[hybrid DFT (HSE06)] Ba3InN (#74): theoretical band gap = 0.0 eV
[DFT (r2SCAN)] dysprosium aluminate (DyAlO3) (#62): lattice thermal conductivity along a at 300 K by the Boltzmann equation in r2SCAN = 9.68 W/(m K), lattice thermal conductivity along b at 300 K by the Boltzmann equation in r2SCAN = 12.34 W/(m K), lattice thermal conductivity along c at 300 K by the Boltzmann equation in r2SCAN = 11.86 W/(m K), free path beyond which half of the heat is carried at 300 K by the Boltzmann equation in r2SCAN = 91.8 nm, mean lattice thermal conductivity with one isotope of each element at 300 K by the Boltzmann equation in r2SCAN = 11.38 W/(m K), share of the heat-carrying phonons' scattering that is by four-phonon collisions at 300 K by the Boltzmann equation in r2SCAN = 4.9 %
[AMSET without the carriers' screening of phonons (r2SCAN's bands fitted to HSE06's, with spin-orbit coupling)] LuZnGaO4 (R3m): share of polar phonons in the pure crystal's scattering of holes at 600 K = 95 %, ratio of the best axis's peak power factor with holes at 600 K by AMSET to the worst axis's at that doping = 2.0, peak power factor with holes at 600 K by AMSET along the best axis = 10.8 μW/(cm K²), conductivity with 10¹⁹ holes per cm³ at 600 K by AMSET = 2 S/cm, mobility with 10¹⁹ holes per cm³ at 600 K by AMSET = 1 cm²/(V s)
[r2SCAN+rVV10] (301) InSn2Br5 surface (#140): surface energy = 0.2 J/m2
[Boltzmann equation in r2SCAN, with La's mass set to 40.1] LiLa2SbO6 (P21/c), temperature: 300, mass of: La, mass: 40.1: share of the lattice thermal conductivity that is tunnelling between modes at 300 K by the Boltzmann equation in r2SCAN, with one element's mass changed = 17.20 %, share of the heat-carrying phonons' scattering that is by four-phonon collisions at 300 K by the Boltzmann equation in r2SCAN, with one element's mass changed = 8.5 %, free path beyond which half of the heat is carried at 300 K by the Boltzmann equation in r2SCAN, with one element's mass changed = 17.6 nm, lattice thermal conductivity along a at 300 K by the Boltzmann equation in r2SCAN, with one element's mass changed = 3.66 W/(m K), lattice thermal conductivity along b at 300 K by the Boltzmann equation in r2SCAN, with one element's mass changed = 2.71 W/(m K), lattice thermal conductivity along c at 300 K by the Boltzmann equation in r2SCAN, with one element's mass changed = 3.42 W/(m K)
[DFT (r2SCAN)] Hf2CoCuGe2 (P3m1): formation energy = -0.6 eV/atom
[HSE06+D3] bismuth antimonide (BiSb) (#160), temperature: 300 (remark: without scattering by electrons, k-mesh untested): lattice thermal conductivity in its best direction at 300 K by the Boltzmann equation in HSE06 = 7.89 W/(m K), mean lattice thermal conductivity with one isotope of each element at 300 K by the Boltzmann equation in HSE06 = 7.34 W/(m K), lattice thermal conductivity along a at 300 K by the Boltzmann equation in HSE06 = 7.89 W/(m K), lattice thermal conductivity along b at 300 K by the Boltzmann equation in HSE06 = 7.89 W/(m K), lattice thermal conductivity along c at 300 K by the Boltzmann equation in HSE06 = 6.18 W/(m K)
[r2SCAN+rVV10] celestine (SrSO4) (Pnma): density = 4.04 g/cm³, energy above competing phases = -330 meV/atom, cohesive energy = 5.22 eV/atom; vs experiment: density 3.91 g/cm³ (298 K)